DFT results

formula & space group & method & result \\
\hline
TiRu$_{3}$Al$_{2}$ & P-3m1, #164 & PBE & crystallographic density D$_{x}$ 8.060 g/cc; mean nearest-neighbour distance 2.602 Å; lattice constant a 4.301 Å; cell length c 5.210 Å; Ti-site bond length averaged over the 8 nearest neighbours 2.635 Å \\
V9GaGe2 & Pmmm & PBE & largest local magnetic moment (spin contribution) 0.200 μ_B \\